First-principles data

## ordered Ge0.25Si0.75 in P-4m2, (100)-oriented surface, hydrogen-terminated film, 9.7 Å thick
HSEsol results
computed smallest direct gap: 1.606 eV

## Ca2NCl in P6_3/mmc, (11-20)-oriented surface, slab thickness = 7.2 Å
HISS results
computed smallest direct gap: 2.442 eV

## InCu3O2 in Cmce
HISS results
computed smallest direct gap: 1.248 eV

## MgCd2ZnS4 in R3m, (11-20)-oriented surface, slab thickness = 6.0 Å
HISS results
computed smallest direct gap: 3.656 eV